optB86b-vdW on r2SCAN geometries predicts that Ni diffusing by the vacancy mechanism in niobium mononitride (No. 187) (on Nb's site, paired with a vacancy of Nb, rich limits set by the pure elements or spontaneous vacancies, ignoring other compounds) (remark: the same calculation in r2SCAN missed its lab check; diffusion in real samples may be far faster) has an activation energy of diffusion with equilibrium vacancies (Nb-rich) of 5.93 eV and an activation energy of diffusion with equilibrium vacancies (N-rich) of 3.26 eV.

r²SCAN predicts that Rh diffusing by the vacancy mechanism in tantalum mononitride (No. 187) (on N's site, paired with a vacancy of N, rich limits set by the pure elements or spontaneous vacancies, ignoring other compounds) (remark: this method missed its lab check; diffusion in real samples may be far faster) has an activation energy of diffusion with equilibrium vacancies (Ta-rich) of 5.60 eV and an activation energy of diffusion with equilibrium vacancies (N-rich) of 8.26 eV.

PBEsol on r2SCAN geometries predicts that Mg diffusing by the vacancy mechanism in iridium monosilicide (No. 62) (on Si's site, paired with a vacancy of Si, axes b < a < c, rich limits set by the pure elements or spontaneous vacancies, ignoring other compounds) (remark: the same calculation in r2SCAN missed its lab check; an upper bound; diffusion in real samples may be far faster) has an activation energy of diffusion with equilibrium vacancies (Ir-rich) of 3.21 eV and an activation energy of diffusion with equilibrium vacancies (Si-rich) of 4.66 eV.

optB86b-vdW on r2SCAN geometries predicts that Y diffusing by the vacancy mechanism in purple gold (No. 225) (on Al's site, paired with a vacancy of Al, rich limits set by the pure elements or spontaneous vacancies, ignoring other compounds) (remark: the same calculation in r2SCAN missed its lab check; may not be converged with the cell's size; diffusion in real samples may be far faster) has an activation energy of diffusion with equilibrium vacancies (Au-rich) of 1.48 eV and an activation energy of diffusion with equilibrium vacancies (Al-rich) of 2.14 eV.

PBEsol on r2SCAN geometries predicts that Y migration by the vacancy mechanism in Rh (Fm-3m) (on Rh's site, paired with a vacancy of Rh) (remark: the same calculation in r2SCAN missed its lab check on differences between solutes) has an activation energy of diffusion with equilibrium vacancies of 3.59 eV and an activation energy of diffusion at a fixed vacancy concentration of 1.43 eV.

r²SCAN gives Zn diffusing by the vacancy mechanism in molybdenum monocarbide (No. 187) (on Mo's site, paired with a vacancy of Mo, rich limits set by the pure elements or spontaneous vacancies, ignoring other compounds) (remark: this method missed its lab check; diffusion in real samples may be far faster) an activation energy of diffusion with equilibrium vacancies (Mo-rich) of 8.10 eV and an activation energy of diffusion with equilibrium vacancies (C-rich) of 7.67 eV.

PBEsol on r2SCAN geometries predicts that Cr diffusing by the vacancy mechanism in ditantalum nitride (No. 162) (on Ta's site, paired with a vacancy of Ta, rich limits set by the pure elements or spontaneous vacancies, ignoring other compounds) (remark: the same calculation in r2SCAN missed its lab check; diffusion in real samples may be far faster) has an activation energy of diffusion with equilibrium vacancies (Ta-rich) of 5.57 eV and an activation energy of diffusion with equilibrium vacancies (N-rich) of 3.99 eV.

RPBE on r2SCAN geometries predicts that Mo diffusing by the vacancy mechanism in Ni2Al3 intermetallic (No. 164) (on Ni's site, paired with a vacancy of Ni, rich limits set by the pure elements or spontaneous vacancies, ignoring other compounds) (remark: the same calculation in r2SCAN missed its lab check; an upper bound; diffusion in real samples may be far faster) has an activation energy of diffusion with equilibrium vacancies (Ni-rich) of 3.38 eV and an activation energy of diffusion with equilibrium vacancies (Al-rich) of 1.89 eV.

RPBE on r2SCAN geometries gives Ru diffusing by the vacancy mechanism in hafnium monocarbide (No. 225) (on Hf's site, paired with a vacancy of Hf, rich limits set by the pure elements or spontaneous vacancies, ignoring other compounds) (remark: the same calculation in r2SCAN missed its lab check; a lower path may be missing; diffusion in real samples may be far faster) an activation energy of diffusion with equilibrium vacancies (Hf-rich) of 10.52 eV and an activation energy of diffusion with equilibrium vacancies (C-rich) of 9.40 eV.

r²SCAN gives Cd migration by the vacancy mechanism in V2N (P-31m) (on V's site, paired with a vacancy of V, rich limits set by the pure elements or spontaneous vacancies, ignoring other compounds) (remark: this method missed its lab check; diffusion in real samples may be far faster) an activation energy of diffusion with equilibrium vacancies (V-rich) of 5.02 eV and an activation energy of diffusion with equilibrium vacancies (N-rich) of 3.38 eV.

RPBE on r2SCAN geometries gives La diffusing by the vacancy mechanism in zirconium diboride (No. 191) (on Zr's site, paired with a vacancy of Zr, rich limits set by the pure elements or spontaneous vacancies, ignoring other compounds) (remark: the same calculation in r2SCAN missed its lab check; may not be converged with the cell's size; diffusion in real samples may be far faster) an activation energy of diffusion with equilibrium vacancies (Zr-rich) of 10.64 eV and an activation energy of diffusion with equilibrium vacancies (B-rich) of 7.65 eV.

PBEsol on r2SCAN geometries gives Rh diffusing by the vacancy mechanism in titanium mononitride (No. 225) (on N's site, paired with a vacancy of N, rich limits set by the pure elements or spontaneous vacancies, ignoring other compounds) (remark: the same calculation in r2SCAN missed its lab check; diffusion in real samples may be far faster) an activation energy of diffusion with equilibrium vacancies (Ti-rich) of 3.30 eV and an activation energy of diffusion with equilibrium vacancies (N-rich) of 5.84 eV.

RPBE on r2SCAN geometries predicts that Mo diffusing by the vacancy mechanism in aluminum (No. 225) (on Al's site, paired with a vacancy of Al) (remark: the same calculation in r2SCAN missed its lab check on differences between solutes) has an activation energy of diffusion with equilibrium vacancies of 2.70 eV and an activation energy of diffusion at a fixed vacancy concentration of 2.16 eV.

optB86b-vdW on r2SCAN geometries predicts that Rh diffusing by the vacancy mechanism in zirconium mononitride (No. 225) (on Zr's site, paired with a vacancy of Zr, rich limits set by the pure elements or spontaneous vacancies, ignoring other compounds) (remark: the same calculation in r2SCAN missed its lab check; diffusion in real samples may be far faster) has an activation energy of diffusion with equilibrium vacancies (Zr-rich) of 5.40 eV and an activation energy of diffusion with equilibrium vacancies (N-rich) of 2.59 eV.

PBEsol on r2SCAN geometries predicts that Os diffusing by the vacancy mechanism in ruthenium metal (No. 194) (on Ru's site, paired with a vacancy of Ru) (remark: the same calculation in r2SCAN missed its lab check on differences between solutes) has an activation energy of diffusion with equilibrium vacancies of 5.78 eV and an activation energy of diffusion at a fixed vacancy concentration of 2.74 eV.

RPBE on r2SCAN geometries predicts that Cd migration by the vacancy mechanism in NbSi2 (P6222) (on Si's site, paired with a vacancy of Si, rich limits set by the pure elements or spontaneous vacancies, ignoring other compounds) (remark: the same calculation in r2SCAN missed its lab check; diffusion in real samples may be far faster) has an activation energy of diffusion with equilibrium vacancies (Nb-rich) of 2.17 eV and an activation energy of diffusion with equilibrium vacancies (Si-rich) of 2.96 eV.

RPBE on r2SCAN geometries predicts that Sn diffusing by the vacancy mechanism in tantalum disilicide (No. 180) (on Si's site, paired with a vacancy of Si, rich limits set by the pure elements or spontaneous vacancies, ignoring other compounds) (remark: the same calculation in r2SCAN missed its lab check; diffusion in real samples may be far faster) has an activation energy of diffusion with equilibrium vacancies (Ta-rich) of 1.68 eV and an activation energy of diffusion with equilibrium vacancies (Si-rich) of 2.35 eV.

optB86b-vdW on r2SCAN geometries gives Na migration by the vacancy mechanism in ZrSi2 (Cmcm) (on Si's site, paired with a vacancy of Si, axes c < a < b, rich limits set by the pure elements or spontaneous vacancies, ignoring other compounds) (remark: the same calculation in r2SCAN missed its lab check; diffusion in real samples may be far faster) an activation energy of diffusion with equilibrium vacancies (Zr-rich) of 1.13 eV and an activation energy of diffusion with equilibrium vacancies (Si-rich) of 2.13 eV.

PBEsol on r2SCAN geometries predicts that Ge diffusing by the vacancy mechanism in trimolybdenum silicide (No. 223) (on Mo's site, paired with a vacancy of Mo, rich limits set by the pure elements or spontaneous vacancies, ignoring other compounds) (remark: the same calculation in r2SCAN missed its lab check; an upper bound; diffusion in real samples may be far faster) has an activation energy of diffusion with equilibrium vacancies (Mo-rich) of 3.97 eV and an activation energy of diffusion with equilibrium vacancies (Si-rich) of 3.48 eV.

optB86b-vdW on r2SCAN geometries predicts that Ga diffusing by the vacancy mechanism in RuTi intermetallic (No. 221) (on Ru's site, paired with a vacancy of Ru, rich limits set by the pure elements or spontaneous vacancies, ignoring other compounds) (remark: the same calculation in r2SCAN missed its lab check; an upper bound; diffusion in real samples may be far faster) has an activation energy of diffusion with equilibrium vacancies (Ru-rich) of 6.61 eV and an activation energy of diffusion with equilibrium vacancies (Ti-rich) of 5.08 eV.

PBEsol on r2SCAN geometries gives Zn diffusing by the vacancy mechanism in molybdenum phosphide (No. 187) (on P's site, paired with a vacancy of P, rich limits set by the pure elements or spontaneous vacancies, ignoring other compounds) (remark: the same calculation in r2SCAN missed its lab check; diffusion in real samples may be far faster) an activation energy of diffusion with equilibrium vacancies (Mo-rich) of 3.63 eV and an activation energy of diffusion with equilibrium vacancies (P-rich) of 5.16 eV.

optB86b-vdW on r2SCAN geometries predicts that Be diffusing by the vacancy mechanism in molybdenum (No. 229) (on Mo's site, paired with a vacancy of Mo) (remark: the same calculation in r2SCAN missed its lab check on differences between solutes) has an activation energy of diffusion with equilibrium vacancies of 4.07 eV and an activation energy of diffusion at a fixed vacancy concentration of 1.17 eV.

optB86b-vdW on r2SCAN geometries predicts that Ag migration by the vacancy mechanism in Ag (Fm-3m) (self-diffusion) has an activation energy of diffusion with equilibrium vacancies of 1.59 eV.

PBEsol on r2SCAN geometries predicts that Cr diffusing by the vacancy mechanism in ruthenium monosilicide (No. 221) (on Si's site, paired with a vacancy of Si, rich limits set by the pure elements or spontaneous vacancies, ignoring other compounds) (remark: the same calculation in r2SCAN missed its lab check; diffusion in real samples may be far faster) has an activation energy of diffusion with equilibrium vacancies (Ru-rich) of 3.92 eV and an activation energy of diffusion with equilibrium vacancies (Si-rich) of 4.84 eV.

PBEsol on r2SCAN geometries predicts that Na diffusing by the vacancy mechanism in rhodium silicide (No. 62) (on Si's site, paired with a vacancy of Si, axes b < a < c, rich limits set by the pure elements or spontaneous vacancies, ignoring other compounds) (remark: the same calculation in r2SCAN missed its lab check; diffusion in real samples may be far faster) has an activation energy of diffusion with equilibrium vacancies (Rh-rich) of 2.20 eV and an activation energy of diffusion with equilibrium vacancies (Si-rich) of 3.97 eV.

optB86b-vdW on r2SCAN geometries predicts that Re migration by the vacancy mechanism in RuAl (Pm-3m) (starting from Re on Ru's site and a vacancy of Ru, whose lowest pair has Re moved to Al's site, rich limits set by the pure elements or spontaneous vacancies, ignoring other compounds) (remark: the same calculation in r2SCAN missed its lab check; an upper bound; diffusion in real samples may be far faster) has an activation energy of diffusion with equilibrium vacancies (Ru-rich) of 3.80 eV and an activation energy of diffusion with equilibrium vacancies (Al-rich) of 2.54 eV.

RPBE on r2SCAN geometries gives V migration by the vacancy mechanism in W2C (P-31m) (on W's site, paired with a vacancy of W, rich limits set by the pure elements or spontaneous vacancies, ignoring other compounds) (remark: the same calculation in r2SCAN missed its lab check; diffusion in real samples may be far faster) an activation energy of diffusion with equilibrium vacancies (W-rich) of 3.94 eV and an activation energy of diffusion with equilibrium vacancies (C-rich) of 3.89 eV.

RPBE on r2SCAN geometries gives Hf diffusing by the vacancy mechanism in scandium trialuminide (No. 221) (starting from Hf on Al's site and a vacancy of Al, whose lowest pair has Hf moved to Sc's site, rich limits set by the pure elements or spontaneous vacancies, ignoring other compounds) (remark: the same calculation in r2SCAN missed its lab check; an upper bound; diffusion in real samples may be far faster) an activation energy of diffusion with equilibrium vacancies (Al-rich) of 2.30 eV and an activation energy of diffusion with equilibrium vacancies (Sc-rich) of 1.72 eV.

PBEsol on r2SCAN geometries gives Zn diffusing by the vacancy mechanism in vanadium aluminum carbide (No. 194) (on Al's site, paired with a vacancy of Al) (remark: the same calculation in r2SCAN missed its lab check; diffusion in real samples may be far faster) an activation energy of diffusion with equilibrium vacancies (against bulk Al) of 3.79 eV.

PBEsol on r2SCAN geometries gives K migration by the vacancy mechanism in TiB2 (P6/mmm) (on Ti's site, paired with a vacancy of Ti, rich limits set by the pure elements or spontaneous vacancies, ignoring other compounds) (remark: the same calculation in r2SCAN missed its lab check; may not be converged with the cell's size; diffusion in real samples may be far faster) an activation energy of diffusion with equilibrium vacancies (Ti-rich) of 11.02 eV and an activation energy of diffusion with equilibrium vacancies (B-rich) of 7.63 eV.

r²SCAN gives Ti-vacancy-assisted migration of Ti-site Re in Ti2CN (No. 141) (an ordered alloy) (remark: this method missed its lab check; diffusion in real samples may be far faster) an activation energy of diffusion with equilibrium vacancies (against bulk Ti) of 9.58 eV.

PBEsol on r2SCAN geometries predicts that Rh diffusing by the vacancy mechanism in tungsten carbide (No. 187) (on C's site, paired with a vacancy of C, rich limits set by the pure elements or spontaneous vacancies, ignoring other compounds) (remark: the same calculation in r2SCAN missed its lab check; an upper bound; diffusion in real samples may be far faster) has an activation energy of diffusion with equilibrium vacancies (W-rich) of 4.67 eV and an activation energy of diffusion with equilibrium vacancies (C-rich) of 5.16 eV.